First-principles data

Formula	Space group	System	Theory	Result
Cs2NaInI4	P2/m	+3% biaxial strain in the (001) plane, other dimensions held	DFT-PBEsol	elastic strain energy 6.529 meV atom⁻¹; average in-plane stress (σxx + σyy)/2 (tensile > 0) 0.720 GPa
Sc2O2S	P-3m1	-3% uniaxial strain along [0001]	LAK	elastic strain energy 7.892 meV atom⁻¹; axial stress under uniaxial loading (tensile positive) -6.241 GPa
InAlPAs	P3m1	+3% shear strain between [1-100] and [0001]	PET-MAD-S 1.6 (machine-learned potential)	elastic strain energy 1.771 meV atom⁻¹; stress in shear 0.816 GPa
ZnTe (zinc telluride)	P6_422	+1.5% uniaxial strain along [0001]	DFT (LDA)	elastic strain energy 1.261 meV atom⁻¹; axial stress under uniaxial loading (tensile positive) 1.113 GPa